| Crystal | Space group | Method | Remark | Total DOS at the Fermi energy calculated with SOC [per eV per atom] |
|---|---|---|---|---|
| SnAgY | #189 | r2SCAN meta-GGA | - | 0.14 |
| Bi4Pt3PdSr2 | #115 | r2SCAN+rVV10 | - | 0.51 |
| BaPt6B4 | P-3m1 | r2SCAN meta-GGA | - | 0.31 |
| Pd4MnTe | #12 | r2SCAN meta-GGA | - | 0.37 |
| InAgIrLa2 | #11 | r2SCAN meta-GGA | - | 0.65 |
| Sn6Mn6Ho | #191 | r2SCAN meta-GGA | 4f levels left out | 0.52 |
| In2AuPd2 | #36 | r2SCAN meta-GGA | - | 0.32 |
| Au7Cu5Ba | #44 | r2SCAN meta-GGA | - | 0.23 |